First-principles data

We ran r2SCAN-D4//ωB97X-D3(BJ) on the product complex for the gas-phase abstraction reaction IrCl3 + SiH3 → IrCl2 + SiH3Cl (quartet) (remark: not checked against measurements; strong spin-orbit coupling is left out) and found that its enthalpy at 298 K relative to the separated reactants is -203.9 kJ/mol.
When NH3 on clean α-Al2O3(1-102) (coverage 0.82 per nm², intact) is calculated with r2SCAN+rVV10, the net Bader charge on the adsorbate is 0.01 e and the vacuum level shift on adsorption is -0.67 eV.
When *MoO2(NH)Br + *H → *MoO2(NH) + *HBr over Mo/N-terminated β-phase Mo2N(001) is calculated with harmonic transition-state theory on rev-vdW-DF2 (remark: this method missed its lab check on barriers; the program warned about an electronic state; only an estimate, as no saddle converged), the log10 of the forward rate constant in s⁻¹ (200 °C, per site at unit coverages) is -16.3, the log10 of the forward rate constant in s⁻¹ (300 °C, per site at unit coverages) is -10.8 and the log10 of the forward rate constant in s⁻¹ (400 °C, per site at unit coverages) is -7.0.
When substitutional Al in diamond (carbon) (charge -1) is calculated with PBEsol, the distance from Al to C (the 4 nearest C) is 1.77 Å and the stretching force constant between Al and C (the 4 nearest C) is 27.3 eV/Å².
When gaseous IrCl3(NH2) (name: amidotrichloroiridium) is calculated with ωB97M-V//ωB97X-D3(BJ), the Ir 5d share of the orbital emptied by vertical ionization is 51 %, the Cl 3p share of the orbital emptied by vertical ionization is 46 % and the root-mean-square radius of the orbital emptied by vertical ionization is 1.9 Å.
When the gas-phase reaction Hf(MeCp)(NMe2)3 → Hf(MeCp)H(NMe2)2 + MeN=CH2 is calculated with ωB97M(2)//PBE0-D3(BJ) (remark: not checked against measurements), the reaction enthalpy at 298 K is 181.5 kJ/mol.
We ran a collision-limit estimate on r2SCAN-D4//PBE0-D3(BJ) on the gas-phase reaction RhCp(CO)(NMe3) → RhCp(CO) + NMe3 (remark: not checked against measurements; the program warned about an electronic state; a ground state's spin is unsure) and found that its log10 of an upper bound on the high-pressure rate constant in s⁻¹ (200 °C) is 3.5, its log10 of an upper bound on the high-pressure rate constant in s⁻¹ (300 °C) is 6.2 and its log10 of an upper bound on the high-pressure rate constant in s⁻¹ (400 °C) is 8.1.
We ran transition-state theory on r2SCAN+rVV10 (no better than guessing on published processes) on the initial uptake of (cyclopentadienyl)tris(dimethylamido)hafnium after the inhibitor thiophene (100 Pa; a layer with a one-molecule gap in each cell wherever it stays) on bare Ru(0001) vs. a-HfO2 (6.7 OH/nm²) (precursor at 10 Pa) (remark: this method missed its lab check on sticking probabilities; first steps on ideal surfaces, not a film's selectivity; one patch of a glass that a learned potential made; this approach missed its lab check on selectivity; uptake on Ru(0001) may be too high) and found that its log10 of the uptake rate on Ru(0001) over that on HfO2 (150 °C) is 0.0, its log10 of the uptake rate on Ru(0001) over that on HfO2 (250 °C) is -1.0 and its log10 of the uptake rate on Ru(0001) over that on HfO2 (350 °C) is -2.5.